DFT results

DD-PBE0 on HSE06 geometries predicts that manganese at the boron position in c-boron nitride (charge -1, spin 5/2, about Td symmetry, nucleus: B with 4 N at 1.56 to 1.57 Å, 3.61 Å from the atom with the most spin, mean of 6 alike) has an a_iso(¹¹B) of -0.05 MHz, a dipolar hyperfine coupling T of ¹¹B (A∥ = a_iso + 2T) of 0.54 MHz, a nuclear quadrupole coupling constant of ¹¹B of -0.17 MHz and a Voronoi atomic spin population ρ of 0.001 electrons. r²SCAN on HSE06 geometries predicts that boron at the carbon position neighboring boron at the carbon position in zinc-blende silicon carbide (3C polytype, charge -1, spin 1/2, about C2v symmetry, nucleus: B with 4 Si at 1.92 to 1.97 Å, part of the defect and with the most spin, mean of 2 alike) (remark: in a test radical the isotropic part was over 25% off the all-electron value) has an a_iso(¹¹B) of 37.1 MHz and a dipolar hyperfine coupling T of ¹¹B (A∥ = a_iso + 2T) of 17.2 MHz.